Simulation summary

Al6As5Sb (Pmm2, No. 25) was studied in PET-OMat-S+D3(BJ) (machine-learned potential), where its average volume per atom equals 23.8 Å³/atom.